Crystal & Symmetry & System & Functional & Result \\
\hline
PtAgCuAl & Pmmm & -1% uniaxial strain along [010] & PBEsol & electronic DOS in a window of about ±0.2 eV centered on the Fermi energy 0.384 states/eV per atom; mean Fermi speed 6.953 10⁵ m/s; E_strain 0.320 meV atom⁻¹; axial stress under uniaxial loading (tensile positive) -0.535 GPa \\
Zr2TiPtSi4 & Pm, no. 6 & under biaxial strain of +1% in the (001) plane & PBE & electronic DOS in a window of about ±0.2 eV centered on the Fermi energy 0.493 states/eV per atom; E_strain 1.185 meV atom⁻¹; mean biaxial stress (tension positive) 0.293 GPa \\
NbMo & Cmmm, no. 65 & - & rev-vdW-DF2 & electronic DOS in a window of about ±0.2 eV centered on the Fermi energy 0.668 states/eV per atom \\
Rb2ZnCuCl6 & P-3m1, no. 164 & - & PBEsol & electronic DOS in a window of about ±0.2 eV centered on the Fermi energy 0.408 states/eV per atom; DOS spin polarization near EF -97.43 %; maximum spin magnetic moment on a single atom 0.504 μ_B \\